crystal; space group; case; method; remark; result
zinc-blende gallium monoarsenide; -; Rhᵢ, net spin 1 μB at charge 0 and 0 μB at charge -1; DD-r2SCAN; such values missed their lab check; "vertical electron photoionization energy of the defect in charge state -1 0.71 eV; vertical transition energy for radiative hole capture, initial charge state -1 0.64 eV"
beta-gallium sesquioxide; C2/m, monoclinic; V_Ga–Hᵢ pair, on the Ga site with 4 O neighbours at a mean 1.84 Å, net spin 1 μB at charge -1 and 0 μB at charge -2, in a metastable form at charge -1; r2SCAN; "the host also self-traps holes; such energies were too low in their lab check"; vertical photoionization energy for hole emission from charge state -1 1.82 eV
hexagonal lanthanum sesquioxide; P3̄m1, trigonal; Co_La, net spin 5 μB at charge +1 and 4 μB at charge 0; r2SCAN; "the host also self-traps holes; such energies were too low in their lab check"; vertical photoionization energy for hole emission from charge state +1 1.86 eV
sapphire (aluminum(III) oxide); -; Alᵢ, net spin 1 μB at charge 0 and 0 μB at charge -1, in a metastable form at charge -1; HSE06; "a lower electronic state was found; such energies were too low in their lab check"; "vertical electron photoionization energy of the defect in charge state -1 2.16 eV; vertical transition energy for radiative hole capture, initial charge state -1 5.96 eV"
ZrSiO₄ (zirconium(IV) silicate); I4₁/amd, tetragonal; V_Zr, net spin 0 μB at charge -2 and 1 μB at charge -3; DD-r2SCAN; "a lower electronic state was found; one charge is never the lowest (negative U); such values missed their lab check"; vertical photoionization energy for hole emission from charge state -2 7.63 eV
rutile titanium(IV) oxide; -; Ir_Ti, net spin 0 μB at charge -1 and 1 μB at charge -2; HSE06; "depends on the cell's size; such energies were too low in their lab check"; vertical electron photoionization energy of the defect in charge state -2 1.23 eV
sinoite (disilicon dinitride oxide); -; Sb_Si, net spin 1 μB at charge -2 and 0 μB at charge -3, in a metastable form at charge -3; HISS; "one charge is never the lowest (negative U); the same atoms are lower as another defect; such values missed their lab check"; "vertical electron photoionization energy of the defect in charge state -3 2.64 eV; vertical transition energy for radiative hole capture, initial charge state -3 4.79 eV"
rutile tin(IV) oxide; P4₂/mnm, tetragonal; Bi_Sn, net spin 0 μB at charge +1 and 1 μB at charge 0; DD-r2SCAN; such values missed their lab check; "vertical electron photoionization energy of the defect in charge state 0 2.11 eV; vertical transition energy for radiative hole capture, initial charge state 0 1.88 eV"
zinc-blende boron nitride; -; N_B, net spin 1 μB at charge -1 and 0 μB at charge -2, in a metastable form at charge -2; HISS; such values missed their lab check; "vertical electron photoionization energy of the defect in charge state -2 1.54 eV; vertical transition energy for radiative hole capture, initial charge state -2 5.11 eV"
wurtzite aluminium nitride; P6₃mc, hexagonal; Oᵢ, net spin 0 μB at charge 0 and 1 μB at charge -1; HISS; "one charge is never the lowest (negative U); such values missed their lab check"; "vertical electron photoionization energy of the defect in charge state -1 5.26 eV; vertical transition energy for radiative hole capture, initial charge state -1 1.36 eV"
InGaZnO₄ (indium gallium zinc oxide); P2/m, monoclinic; W_In–Zn_Ga pair, with its cations ordered, on the In site with 6 O neighbours at a mean 2.19 Å, net spin 0 μB at charge +2 and 1 μB at charge +1; r2SCAN; such energies were too low in their lab check; "vertical electron photoionization energy of the defect in charge state +1 1.15 eV; vertical transition energy for radiative hole capture, initial charge state +1 0.64 eV"
alpha-quartz silicon(IV) oxide; -; C_Si–Ge_Si pair, net spin 1 μB at charge -1 and 0 μB at charge -2; HSE06; "one charge is never the lowest (negative U); the same atoms are lower as another defect; such energies were too low in their lab check"; "vertical electron photoionization energy of the defect in charge state -2 3.30 eV; vertical transition energy for radiative hole capture, initial charge state -2 4.52 eV"
ceria (CeO2); Fm-3m; vacancy of O, net spin 0 μB at charge +2 and 1 μB at charge +1; DD-r2SCAN; such values missed their lab check; "vertical electron photoionization energy of the defect in charge state +1 1.29 eV; vertical transition energy for radiative hole capture, initial charge state +1 2.31 eV"